Calculated properties

At the DFT-r2SCAN level, V2W2Al in C2/m, #12 shows an average QTAIM atomic volume of V of 12.0 Å^3, an average QTAIM atomic volume of W of 18.7 Å^3 and an average QTAIM atomic volume of Al of 12.2 Å^3. At the DFT-r2SCAN level, Hf3Ir5 in Cmmm, #65 shows an average QTAIM atomic volume of Hf of 11.6 Å^3 and an average QTAIM atomic volume of Ir of 19.2 Å^3. At the DFT-r2SCAN level, Sr3Mg2Au4 in C2/m, #12 shows an average QTAIM atomic volume of Sr of 20.3 Å^3, an average QTAIM atomic volume of Mg of 8.9 Å^3 and an average QTAIM atomic volume of Au of 39.6 Å^3. According to DFT-r2SCAN, MgRh6Ga5 in Immm, #71 has an average QTAIM atomic volume of Mg of 4.8 Å^3, an average QTAIM atomic volume of Rh of 17.2 Å^3 and an average QTAIM atomic volume of Ga of 11.1 Å^3. According to DFT-r2SCAN, Hf4CP2N in P-3m1, #164 has an average QTAIM atomic volume of Hf of 12.2 Å^3, an average QTAIM atomic volume of C of 14.7 Å^3, an average QTAIM atomic volume of P of 21.1 Å^3 and an average QTAIM atomic volume of N of 12.9 Å^3. According to r2SCAN+U, SrLa2Co3O9 in C2/c, #15 has an average QTAIM atomic volume of Sr of 15.4 Å^3, an average QTAIM atomic volume of La of 17.2 Å^3, an average QTAIM atomic volume of Co of 7.1 Å^3 and an average QTAIM atomic volume of O of 11.6 Å^3. According to DFT-r2SCAN, SrZn11Al in C2/m, #12 has an average QTAIM atomic volume of Sr of 17.8 Å^3, an average QTAIM atomic volume of Zn of 16.2 Å^3 and an average QTAIM atomic volume of Al of 12.3 Å^3. At the DFT-r2SCAN level, SrPtAs in P-6m2 shows an average QTAIM atomic volume of Sr of 18.6 Å^3, an average QTAIM atomic volume of Pt of 27.8 Å^3 and an average QTAIM atomic volume of As of 24.5 Å^3. At the DFT-r2SCAN level, Rb2SnO2 in P212121, #19 shows an average QTAIM atomic volume of Rb of 27.7 Å^3, an average QTAIM atomic volume of Sn of 31.3 Å^3 and an average QTAIM atomic volume of O of 17.8 Å^3. According to r2SCAN+rVV10, AlPS4 (aluminum thiophosphate) in I222, #23 has an average QTAIM atomic volume of Al of 5.2 Å^3, an average QTAIM atomic volume of P of 10.5 Å^3 and an average QTAIM atomic volume of S of 32.7 Å^3. At the DFT-r2SCAN level, LaPtAu in Pmma, #51 shows an average QTAIM atomic volume of La of 20.4 Å^3, an average QTAIM atomic volume of Pt of 23.4 Å^3 and an average QTAIM atomic volume of Au of 24.5 Å^3. At the DFT-r2SCAN level, BaF3 in Pmmn, #59 shows an average QTAIM atomic volume of Ba of 23.2 Å^3 and an average QTAIM atomic volume of F of 14.5 Å^3.